Computed values

formula  space group  system  experiment  theory  remark  result
hexagonal Ru3Zn  P-6m2  -  -  DFT (r2SCAN)  -  density 11.27 g/cm³; mean distance to the nearest neighbour 2.621 Å; lattice constant a 2.711 Å; lattice constant c 8.534 Å; mean distance from the Ru site to its 12 nearest neighbours 2.670 Å
monoclinic ordered Ba0.5Sr1.5Au2Sn  C2  -  -  DFT (r2SCAN)  -  density 8.383 g/cm³; mean distance to the nearest neighbour 3.021 Å; lattice constant a 7.998 Å; lattice constant b 9.256 Å; lattice constant c 8.001 Å; β of the conventional cell 107.6 °
cubic Heusler Mn3Ga  -  -  Mn3Ga (D0_3, Fm-3m): a = 5.91 Å (cubic, out-of-plane parameter, film on V (001)); Mn3Ga (tetragonal, I4/mmm): density = 7184 kg/m³ (300 K, from X-ray cell)  DFT (r2SCAN)  not the ground state; doubtful  density 7.422 g/cm³; mean distance to the nearest neighbour 2.573 Å; lattice constant a 5.943 Å; mean distance from the Mn site to its 8 nearest neighbours 2.573 Å
MnFe2Al3  Cmmm  -  -  DFT (r2SCAN)  -  density 5.216 g/cm³; mean distance to the nearest neighbour 2.620 Å; lattice constant a 3.777 Å; lattice constant b 11.42 Å; lattice constant c 3.655 Å; mean distance from the Al site to its 12 nearest neighbours 2.649 Å
rhombohedral ordered SrS0.5Te0.5  R-3m  -  -  DFT-PBEsol  -  density 4.481 g/cm³; mean distance to the nearest neighbour 3.095 Å; lattice constant a 4.428 Å; lattice constant c 21.93 Å; mean distance from the Sr site to its 6 nearest neighbours 3.146 Å
orthorhombic Ba3Zn2O5  Immm  -  -  DFT (r2SCAN)  -  density 6.138 g/cm³; mean distance to the nearest neighbour 2.226 Å; lattice constant a 3.732 Å; lattice constant b 4.226 Å; lattice constant c 21.36 Å; mean distance from the Zn site to its 4 nearest neighbours 2.053 Å
monoclinic In2AlGaN3Sb  Cm  -  -  DFT (r2SCAN)  -  density 5.563 g/cm³; mean distance to the nearest neighbour 2.062 Å; lattice constant a 13.64 Å; lattice constant b 3.354 Å; lattice constant c 6.958 Å; β of the conventional cell 113.2 °
orthorhombic PbSiO4  P222_1  -  -  hybrid DFT (HSE06)  -  density 4.480 g/cm³; mean distance to the nearest neighbour 1.760 Å; lattice constant a 5.277 Å; lattice constant b 8.581 Å; lattice constant c 4.900 Å; mean distance from the Pb site to its 4 nearest neighbours 2.032 Å
orthorhombic Ba2Ag3P  Pmm2  -  -  DFT (r2SCAN)  -  density 6.179 g/cm³; mean distance to the nearest neighbour 2.890 Å; lattice constant a 4.530 Å; lattice constant b 4.536 Å; lattice constant c 8.229 Å; mean distance from the Ag site to its first shell of neighbours 2.685 Å
tetragonal CoPtNi2N  P4/mmm  -  -  DFT-PBEsol  not the ground state  density 12.14 g/cm³; mean distance to the nearest neighbour 2.020 Å; lattice constant a 3.789 Å; lattice constant c 3.673 Å; mean distance from the Co site to its 2 nearest neighbours 1.836 Å
tetragonal W2NbB2  P4/mbm  -  -  DFT (r2SCAN)  -  density 13.52 g/cm³; mean distance to the nearest neighbour 2.219 Å; lattice constant a 6.103 Å; lattice constant c 3.181 Å; mean distance from the Nb site to its 4 nearest neighbours 2.465 Å
monoclinic ZrSn3S6Se2  C2/m  -  -  DFT (r2SCAN)  -  density 4.476 g/cm³; mean distance to the nearest neighbour 2.601 Å; lattice constant a 12.83 Å; lattice constant b 7.512 Å; lattice constant c 7.429 Å; β of the conventional cell 124.2 °
triclinic ordered CdS0.2Te0.6Se0.2  P1  -  -  hybrid DFT (HSE06)  -  density 5.510 g/cm³; mean distance to the nearest neighbour 2.666 Å; lattice constant a 6.342 Å; lattice constant b 7.753 Å; lattice constant c 7.767 Å; mean distance from Te to its 4 nearest neighbours 2.831 Å
tetragonal Li2SrSnTe4  I-42m  -  -  DFT (r2SCAN)  -  density 4.683 g/cm³; mean distance to the nearest neighbour 2.865 Å; lattice constant a 7.666 Å; lattice constant c 8.817 Å; mean distance from Te to its 3 nearest neighbours 2.797 Å
orthorhombic ordered CsNa0.5Li0.5ZnSe2  C222  -  -  hybrid DFT (HSE06)  -  density 4.457 g/cm³; mean distance to the nearest neighbour 2.786 Å; lattice constant a 6.123 Å; lattice constant b 14.76 Å; lattice constant c 6.122 Å; mean distance from the Cs site to its 20 nearest neighbours 4.101 Å
monoclinic Ba2CdC3N6  C2/m  -  -  DFT-PBEsol  -  density 4.090 g/cm³; mean distance to the nearest neighbour 1.585 Å; lattice constant a 6.919 Å; lattice constant b 11.96 Å; lattice constant c 5.555 Å; β of the conventional cell 116.4 °
tetragonal BeZn4Se5  I-4  -  -  DFT (r2SCAN)  -  density 5.140 g/cm³; mean distance to the nearest neighbour 2.348 Å; lattice constant a 8.787 Å; lattice constant c 5.569 Å; mean distance from the Zn site to its 4 nearest neighbours 2.450 Å
trigonal Cd4Mg2STe5  P3m1  -  -  DFT (r2SCAN)  -  density 4.915 g/cm³; mean distance to the nearest neighbour 2.748 Å; lattice constant a 4.524 Å; lattice constant c 22.27 Å; mean distance from the Mg site to its 4 nearest neighbours 2.742 Å
tetragonal ScTa2Ru3  P4/mmm  -  -  DFT (r2SCAN)  -  density 12.37 g/cm³; mean distance to the nearest neighbour 2.718 Å; lattice constant a 3.161 Å; lattice constant c 9.541 Å; mean distance from the Sc site to its 12 nearest neighbours 2.918 Å
orthorhombic Hf4Nb4ZnIn  Cmmm  -  -  DFT-PBEsol  -  density 11.03 g/cm³; mean distance to the nearest neighbour 2.881 Å; lattice constant a 4.741 Å; lattice constant b 16.96 Å; lattice constant c 4.739 Å; mean distance from In to its 14 nearest neighbours 3.147 Å
Y2N  R-3m  -  -  DFT (r2SCAN)  -  density 5.061 g/cm³; mean distance to the nearest neighbour 2.425 Å; lattice constant a 3.510 Å; lattice constant c 17.69 Å; mean distance from the Y site to its 3 nearest neighbours 2.425 Å
trigonal BaLaZn2Sb2  P-3m1  -  -  DFT (r2SCAN)  -  density 6.294 g/cm³; mean distance to the nearest neighbour 2.905 Å; lattice constant a 4.475 Å; lattice constant c 9.897 Å; mean distance from the Zn site to its 3 nearest neighbours 2.688 Å
trigonal MgSnS2  P3m1  -  -  DFT (r2SCAN)  -  density 3.466 g/cm³; mean distance to the nearest neighbour 2.525 Å; lattice constant a 4.010 Å; lattice constant c 7.124 Å; mean distance from the S site to its first shell of neighbours 2.567 Å
NiAs-type MgO  P6_3/mmc  -  MgO (periclase, Fm-3m): density = 3.6 g/cm³ (298 K)  DFT (r2SCAN)  -  density 3.575 g/cm³; mean distance to the nearest neighbour 2.110 Å; lattice constant a 2.917 Å; lattice constant c 5.081 Å; mean distance from the O site to its 6 nearest neighbours 2.110 Å
W3Mo3SnGe  R3  -  -  DFT (r2SCAN)  -  density 13.46 g/cm³; mean distance to the nearest neighbour 2.549 Å; lattice constant a 7.110 Å; lattice constant c 8.713 Å; mean distance from the W site to its 14 nearest neighbours 2.921 Å
orthorhombic ordered W1.5Mo3.5Ta  Immm  -  -  DFT (r2SCAN)  -  density 13.69 g/cm³; mean distance to the nearest neighbour 2.738 Å; lattice constant a 4.495 Å; lattice constant b 6.356 Å; lattice constant c 13.46 Å; mean distance from Mo to its 8 nearest neighbours 2.749 Å
monoclinic ordered Zr2In0.5Ga0.5  C2/m  -  -  DFT (r2SCAN)  -  density 7.093 g/cm³; mean distance to the nearest neighbour 2.982 Å; lattice constant a 10.60 Å; lattice constant b 3.293 Å; lattice constant c 7.942 Å; β of the conventional cell 111.9 °
Nb2W3Co4  P-3m1  -  -  DFT (r2SCAN)  -  density 12.48 g/cm³; mean distance to the nearest neighbour 2.587 Å; lattice constant a 4.360 Å; lattice constant c 7.863 Å; mean distance from the Co site to its 8 nearest neighbours 2.652 Å
tetragonal CaRuCoAs2  I-4m2  -  -  DFT (r2SCAN)  -  density 6.570 g/cm³; mean distance to the nearest neighbour 2.528 Å; lattice constant a 3.948 Å; lattice constant c 11.35 Å; mean distance from the Ca site to its 16 nearest neighbours 3.322 Å
AgInGa2  Pmm2  -  -  DFT (r2SCAN)  -  density 7.750 g/cm³; mean distance to the nearest neighbour 2.891 Å; lattice constant a 2.999 Å; lattice constant b 4.029 Å; lattice constant c 6.422 Å; mean distance from the Ga site to its first shell of neighbours 3.067 Å
A15 V3Ge  Pm-3n  uniaxially strained by +1.2% along [110]  -  DFT (r2SCAN)  -  density 7.028 g/cm³; mean distance to the nearest neighbour 2.430 Å; shortest distance from Ge to its first shell of neighbours 2.645 Å; longest distance from Ge to its first shell of neighbours 2.655 Å; mean transverse strain -0.463 %
tetragonal ordered TaSi0.75Ge0.25S  I-42m  -  -  r2SCAN+rVV10  -  density 8.999 g/cm³; mean distance to the nearest neighbour 2.546 Å; lattice constant a 4.888 Å; mean distance from the Ta site to its 9 nearest neighbours 2.656 Å